Calculated properties

Compound  Symmetry  System  Theory  Remark  Result
wurtzite ZnO(0001) capacitor with Ru(0001) electrodes under short-circuit boundary conditions  -  8 cation planes thick, hcp Ru strained to fit the film, abrupt single-domain model, at the interface that the polarization points toward  r²SCAN+rVV10  not checked against measurements  areal density of contacts from the film's Zn to the electrode's Ru 25.9 per nm²; shortest length of contacts from the film's Zn to the electrode's Ru 2.60 Å; mean length of contacts from the film's Zn to the electrode's Ru 2.78 Å
theta-aluminum oxide  -  V(Al)–V(O) pair, charge 0, spin 1/2, on the Al site with 4 O at a mean 1.77 Å and the O site with 3 Al at a mean 1.83 Å, about Cs symmetry, nucleus: O with 2 Al at 1.89 Å, with the most spin  PBEsol on HSE06 geometries  -  isotropic ¹⁷O hyperfine coupling a -30.1 MHz; axial ¹⁷O hyperfine coupling b (A∥ = a + 2b) -106 MHz; quadrupole coupling eQVzz/h of ¹⁷O -11.6 MHz; net spin on the atom (in its Voronoi cell) 0.717 electrons
rutile SnO2  P42/mnm  Sc on Sn's site, charge -1, no free-carrier scattering, 1e20 defects/cm³, averaged over directions  r²SCAN + T-matrix and Boltzmann transport  this method missed its lab check on dopants that give free carriers; the defect's scattering is probably a little low  lattice thermal conductivity at 200 K 66.9 W/(m K); lattice thermal conductivity at 400 K 30.4 W/(m K); lattice thermal conductivity at 600 K 19.6 W/(m K)
aqueous [YF4(OH)(H2O)2]²⁻ ion  -  heptacoordinate PBP geometry, S = 0  ωB97M-V/SMD//B3LYP-D4 with no outer waters  -  lowest Wiberg bond order from Y to F 0.40; highest Wiberg bond order from Y to F 0.53; Wiberg bond order from Y to hydroxide 0.56; lowest Wiberg bond order from Y to water 0.17; highest Wiberg bond order from Y to water 0.18
(0001) surface of cobalt with all fcc hollow sites occupied by hydrogen atoms  -  reaction BuSH → SBu* + H* (by S-H scission; BuSH = butanethiol), in-plane cell area 0.84 nm²  r²SCAN+rVV10  -  S-H distance at the transition state (a bond that the reaction breaks) 1.86 Å; lower bound on the transition state's imaginary frequency 457 cm-1; zero-point correction to the transition-state energy (relative to the separated reactants) -0.05 eV
solid Ni(C7H14NS2)2 (C7H14NS2 has SMILES CCCN(CCC)C(=S)[S-])  -  molecular crystal, space group P-1, 2 formula units per primitive cell, an ordered model of a disordered crystal  rev-vdW-DF2  this method missed its lab check on differences between like compounds; melting and decomposition are ignored; this method overstates metal-organics' vapor pressures, on average over tenfold; a very soft mode may overstate the entropy and pressure; this functional's sublimation energies depend on the pseudopotentials  log10 of the vapor pressure in Pa (25 °C) -11.6; log10 of the vapor pressure in Pa (200 °C) 0.1; log10 of the vapor pressure in Pa (250 °C) 2.0; log10 of the vapor pressure in Pa (300 °C) 3.6; sublimation temperature at a vapor pressure of 1 Torr 526 K
gaseous (SiMeCl2)2  -  name: 1,1,2,2-tetrachloro-1,2-dimethyldisilane  binary-encounter-Bethe (BEB) theory on Hartree-Fock orbitals with an ωB97M-V threshold  not checked against measurements  electron-impact ionization rate coefficient (Maxwellian electrons, kT = 2 eV) 3.4e-16 m³/s; electron-impact ionization rate coefficient (Maxwellian electrons, kT = 3 eV) 3.4e-15 m³/s; electron-impact ionization rate coefficient (Maxwellian electrons, kT = 5 eV) 2.6e-14 m³/s; electron-impact ionization rate coefficient (Maxwellian electrons, kT = 10 eV) 1.5e-13 m³/s
antiparallel bilayer of WSi2N4 on MoSi2N4 in AbBcBbA BaAcAaB stacking  -  anion positions in capital letters, lowest plane first, strained to remove the lattice mismatch  rev-vdW-DF2  not checked against measurements  theoretical band gap 1.5 eV
decomposition of adsorbed Ru(CO)2 to adsorbed Ru(CO) and adsorbed CO on Ru(0001) with 3.9 preadsorbed N atoms per nm²  -  slab cell with a surface area of 1.02 nm²  r²SCAN+rVV10//rev-vdW-DF2  the same calculation in rev-vdW-DF2 missed its lab check on clean surfaces' barriers; the barrier may be too high, as the path starts above the reactants' lowest state; the search may have missed a lower arrangement of the layer  activation barrier from the adsorbed reactant 0.64 eV; reverse activation barrier from the separately adsorbed products 0.41 eV; energy of the transition state less that on the clean surface, both relative to the gas 0.80 eV
clean Si(111)-2×2 with adatoms  -  band of the bend of SiH bonded to four Si (2 modes per cell) at the reacting site after the step BH3(g) → BH2* + H* (at an adatom and the nearest rest atom (bare Si and bare Si)), 1.5 nm² cell  PBEsol  not checked against measurements; the product may have lower forms  infrared intensity (per cell, field normal to the surface) 0.0 km/mol
gas-phase EI fragmentation pathway ReO2F + e⁻ → ReO2 + F⁺ + 2e⁻  -  -  CCSD(T)//ωB97X-D3(BJ)  not checked against measurements; some of this molecule's thresholds have a large triples correction  thermochemical threshold energy at 0 K 23.36 eV
clean Mo(110) vs. amorphous HfO2 with 6.7 OH/nm²  -  initial uptake of MoCl5 after the inhibitor butanal (100 Pa; a layer with a one-molecule gap in each cell wherever it stays), precursor pressure at the surface 10 Pa  transition-state theory on r²SCAN+rVV10 (no better than guessing on published processes)  this method missed its lab check on sticking probabilities; first steps on ideal surfaces, not a film's selectivity; one patch of a glass that a learned potential made; the limits are for a further step that takes 1 s or no time; this approach missed its lab check on selectivity; uptake on HfO2 is rough; uptake on Mo(110) is rough  lower limit of log10 of the uptake rate on Mo(110) over that on HfO2 (550 °C) -1.4; upper limit of log10 of the uptake rate on Mo(110) over that on HfO2 (550 °C) 0.0
a-In–Ga–Zn–O with cation ratio In:Ga:Zn = 4:2:3  -  O atom (bonded to 1 In, 1 Ga and 1 Zn at 1.79 to 2.05 Å), defect-free, melt-quenched sample 2  LAK on r²SCAN geometries  such values missed their lab check; a learned potential made the glass; the sign means little, as η is near 1  quadrupole coupling C_Q of ¹⁷O -3.34 MHz
O-vacancy defect in an a-In-Zn-O film composition of In:Zn = 1:5 (atomic)  -  150-atom cell, configuration 5  HISS + transition-state theory with r²SCAN prefactors  a learned potential made the glass; not checked against measurements; the highest saddle's energy is only estimated  activation energy of the defect's diffusivity (charge +2, 100 to 400 °C) 1.52 eV; log10 of the diffusivity's Arrhenius prefactor in cm²/s (charge +2, 100 to 400 °C) -0.7
ligand exchange between [Ge(OH)5]⁻ and C2H5NO2 yielding [Ge(C2H4NO2)(OH)4]⁻ and H2O in aqueous solution  -  ligand, in any protonation state: glycinate  r²SCAN-D4/SMD//B3LYP-D4 with 12 explicit outer waters  not checked against measurements, and ωB97M-V/SMD's mean absolute error on binding constants is 1.8 log units  log10 of the equilibrium constant at 25 °C 4.6
loss of one H atom from adsorbed CH2NH to the surface, forming CHNH* and H*, on Si-terminated TaSi2(10-12)  -  -  r²SCAN+rVV10//rev-vdW-DF2  not checked against measurements; the surface itself rearranges  reaction energy (each species adsorbed separately) 0.09 eV
isolated slab with 5 metal-atom layers built from bulk Fm-3m ZrO2 in the (100) orientation  -  unpassivated, symmetry enforced  PBEsol on r²SCAN+rVV10 geometries  not checked against measurements; keeps its phase only while its symmetry is held  surface energy (mean of both faces) 1.7 J/m²; energy relative to the bulk monoclinic (P21/c) phase 699.6 meV per cation; magnitude of the difference between its faces' vacuum levels 0.00 eV
isolated neutral Ne–Tc atom pair  -  zero of energy at infinitely separated atoms, lowest electronic state obtained  scalar-relativistic r²SCAN  not checked against measurements  interaction energy (0.2 Å apart) 8127.2 eV; interaction energy (0.25 Å apart) 5041.1 eV; interaction energy (0.3 Å apart) 3281.6 eV; interaction energy (0.35 Å apart) 2241.0 eV; interaction energy (0.4 Å apart) 1596.5 eV; interaction energy (0.45 Å apart) 1171.5 eV
4-layer stack of H-MoTe2 in AbA BcB CbC BcB stacking  -  sites labeled bottom to top, uppercase for anions and lowercase for cations  optB86b-vdW  not checked against measurements  spacing between the facing atomic planes of layers 1 and 2 (from the bottom) 3.448 Å; spacing between the facing atomic planes of layers 2 and 3 (from the bottom) 3.411 Å; spacing between the facing atomic planes of layers 3 and 4 (from the bottom) 3.408 Å
ZrN (zirconium nitride)  Fm-3m, cubic  free-standing 0.92 nm thick (100) film, 4-layer slab at 300 K, current in the [011] direction  RPBE on rescaled r²SCAN geometries  not checked against measurements  ballistic conductance per width 12.4 G₀/nm; ballistic conductance per cross-sectional area 1.04 ×10¹⁵ S/m²; ratio to the bulk's ballistic conductance per area 0.938; ratio to the bulk's conductivity (at the same constant relaxation time) 0.773
cleavage of the CS–O bond in gas-phase COS  -  -  B2GP-PLYP-D3(BJ)//ωB97X-D3(BJ)  not checked against measurements  bond dissociation energy at 0 K 6.99 eV
Li1 Rh2 Si2  P4/mbm, tetragonal  r2SCAN-optimized geometry  PBEsol  -  ballistic conductance per area (across the (001) plane) 0.439 ×10¹⁵ S/m²; ballistic conductance per area (across the (100) plane) 0.403 ×10¹⁵ S/m²; ballistic conductance per area (across the (110) plane) 0.395 ×10¹⁵ S/m²; ballistic conductance per area (across the (101) plane) 0.427 ×10¹⁵ S/m²; ballistic conductance per area (across the (111) plane) 0.415 ×10¹⁵ S/m²
Ga2O3 (amorphous)  -  O atom (of a hydroxyl; neighbours Ga at 1.87 Å (which has 4 O), Ga at 1.89 Å (4 O); H at 0.975 Å; 0.98 Å from the defect) at an O vacancy holding two H (charge +2; as one H on metal and a hydroxyl; the missing O was bonded to 3 Ga; nearest metals Ga at 1.8 Å, Ga at 1.9 Å, Ga at 2.4 Å, Ga at 3.1 Å and Ga at 3.5 Å)  r2SCAN  not checked against measurements; a learned potential made the glass; without the cell's charged background, about 0.2 eV higher per unit of positive charge; with the core hole its sign may differ  initial-state O 1s binding-energy shift (relative to its element's mean in the defect-free film) 0.49 eV; initial-state O 1s binding-energy shift (relative to the same atom without the defect) 0.66 eV
a-In–Ga–Zn–O with cation ratio In:Ga:Zn = 5:1:3  -  O atom (of a hydroxyl; neighbours In at 2.18 Å (which has 6 O), Zn at 2.20 Å (6 O), In at 2.25 Å (6 O); H at 0.978 Å; 0.98 Å from the defect) at interstitial H (charge +1; as a hydroxyl; nearest metals In at 2.6 Å, Zn at 2.6 Å, In at 2.6 Å, In at 2.6 Å and In at 2.7 Å), 1 eV line broadening, absolute energy scale set by the measured peak of ZnO  r²SCAN with a full core hole  such values missed their lab check; a learned potential made the glass  onset of the O K-edge absorption (where the cross-section reaches 0.25 Mb) 533.44 eV; centroid of the O K-edge absorption (over 528 to 548 eV) 539.19 eV; peak energy of the O K-edge absorption (1st of 3 peaks) 536.5 eV; peak energy of the O K-edge absorption (2nd of 3 peaks) 540.1 eV; peak energy of the O K-edge absorption (3rd of 3 peaks) 545.5 eV
SiClN(C(CH3)(NCH(CH3)2))(CH(CH3)2)* → SiN(C(CH3)(NCH(CH3)2))(CH(CH3)2)* + Cl* on Si-terminated NiSi2(111)  -  -  r²SCAN+rVV10//rev-vdW-DF2  not checked against measurements  reaction energy (each species adsorbed separately) -0.30 eV
the gas-phase reaction SnCl2(py) → SnCl2 + pyridine  -  py: pyridine  ωB97M(2)//PBE0-D3(BJ)  not checked against measurements  bond dissociation enthalpy at 298 K 99.9 kJ/mol
bare, unpassivated (10-10) GaN  -  C atom (in C4H12NSi; bonded to 3 H and Si; one of 2 alike) of reacted SiMe3(NMe2) (split into C4H12NSi (on Ga and N) and CH3 (on Ga)), 1.01 nm⁻² coverage  HSE06 ΔSCF on r²SCAN+rVV10 geometries  not checked against measurements; other products may be lower  core-level C 1s binding-energy shift (relative to C bonded to 3 H and Si in gaseous SiMe3(NMe2)) -0.37 eV
non-crystalline Ga-Zn oxide of metal composition Ga:Zn = 1:5  -  O atom (bonded to 4 Zn at 1.96 to 2.04 Å), defect-free, melt-quenched sample 1  r2SCAN  such values missed their lab check; a learned potential made the glass  quadrupole coupling C_Q of ¹⁷O 2.09 MHz; field-gradient asymmetry η 0.77
dangling bond on an N atom bonded to two Ga atoms and one Al atom close to the Al0.25Ga0.75N(0001)/Al2O3 interface  -  1.1 Å into the Al0.25Ga0.75N from interface 2, the N face, (000-1), of Al0.25Ga0.75N against Al2O3, total charge 0, reaction: N-H + H′2 → N-H′ + HH′  HISS + transition-state theory with a kT/h prefactor  one path at one site in one model; not checked against measurements  log10 of the zero-point-corrected forward rate per second (at 125 °C) -22.3; log10 of the zero-point-corrected forward rate per second (at 400 °C) -7.7; log10 of the zero-point-corrected reverse rate per second (at 125 °C) -22.3; log10 of the zero-point-corrected reverse rate per second (at 400 °C) -7.7
bare NiO(100)  -  reaction Ni(HCOO)* + HCOOH(g) → Ni(HCOO)2* + H* (on O) at a top Ni atom (originally bonded to 5 O), 1.38 nm² cell  rev-vdW-DF2//r²SCAN+rVV10  not checked against measurements  reaction energy of the ligand's uptake -0.78 eV
reaction HF + Sn(OH)2(CH3)(OSn(OH)2(CH3)) → SnF(OH)2(CH3) + Sn(OH)3(CH3) in aqueous solution  -  in pure water, 1 M undissociated molecules, continuum solvation only  ωB97M-V/SMD//B3LYP-D4  checked against only a few measurements; the continuum hydrates HF too weakly  Gibbs energy of reaction at 25 °C -47.1 kJ/mol; electronic energy of reaction -20.6 kJ/mol
B1 Pd2  Pnnm, orthorhombic  orientation-averaged, single crystal, diffuse surface scattering (p = 0)  RPBE + a Boltzmann size-effect model  not checked against measurements; its bulk resistivity comes from a calculation that missed its lab check  square-wire resistivity at 295 K (5 nm wide) 44.3 μΩ cm; square-wire resistivity at 295 K (10 nm wide) 28.9 μΩ cm; square-wire resistivity at 295 K (20 nm wide) 21.2 μΩ cm; square-wire resistivity at 295 K (50 nm wide) 16.7 μΩ cm